Calculated properties

dissociation of [Ca(HSO$_{4}$)(H$_{2}$O)$_{7}$]⁺ into [Ca(SO$_{4}$)(H$_{2}$O)$_{7}$] and H⁺ in aqueous solution, ligand, in any protonation state: sulfate by r2SCAN-D4/SMD//B3LYP-D4 with no outer waters and a literature proton hydration energy (remark: the same calculation in ωB97M-V/SMD missed its lab check; the method's mean absolute error on like measurements is 4.0 log units) → pK_a at 25 °C 1.9
dissociation of [Cd(C$_{3}$H$_{2}$O$_{4}$)(H$_{2}$O)$_{6}$] into [Cd(C$_{3}$H$_{2}$O$_{4}$)(OH)(H$_{2}$O)$_{3}$]⁻, H⁺ and 2 H$_{2}$O in water, ligand, in any protonation state: malonate by ωB97M-V/SMD//B3LYP-D4 with no outer waters and a literature proton hydration energy (remark: this method missed its lab check; the method's mean absolute error on like measurements is 4.1 log units) → pK_a at 25 °C 9.1, standard free energy of reaction (ΔG°_r, 25 °C) 51.7 kJ mol⁻¹
aqueous-phase reaction Ge(C$_{2}$H$_{4}$NO$_{2}$)$_{2}$(OH)$_{2}$ + H$_{2}$O → Ge(C$_{2}$H$_{4}$NO$_{2}$)$_{2}$(OH)$_{3}$⁻ + H⁺, ligand, in any protonation state: glycinate by PBE0-D3(BJ)/SMD//B3LYP-D4 with no outer waters and a literature proton hydration energy (remark: the same calculation in ωB97M-V/SMD missed its lab check; the method's mean absolute error on like measurements is 4.1 log units) → pK_a at 25 °C 14.5
the aqueous equilibrium [Ce(C10H13N2O8)(H2O)2] ⇌ [Ce(C10H12N2O8)(H2O)2]⁻ + H⁺, ligand, in any protonation state: ethylenediaminetetraacetate by r2SCAN-D4/SMD//B3LYP-D4 with 12 explicit outer waters (remark: the same calculation in ωB97M-V/SMD missed its lab check; the method's mean absolute error on like measurements is 2.6 log units; Ce's f orbital was held fixed, which can move it by several kJ/mol) → pK_a at 25 °C 3.3